With MACE-MPA-0 (machine-learned potential), we obtain for the (010) surface of Ni2GeSi (space group Pmn21) (10.7 Å film) a surface formation energy of 1.49 J/m2. Calculations on ordered CuAl0.5In0.5SnO4 (space group C2/m) with DFT-LDA yield an enthalpy of formation of -1.61 eV per atom. Calculations on the (001) surface of MgTa2O6 (space group P42/mnm) (13.9 Å film) with GGA-PBE yield a surface formation energy of 1.96 J/m2. Calculations on a (0001)-oriented O3Y2 surface (space group R-3c) (7.5 Å film) with PET-OMat-S (machine-learned potential) yield a surface formation energy of 1.30 J/m2. Experiment gives O3Y2 (cubic, Ia-3) a mean surface energy of 1.66 J/m² (surface enthalpy).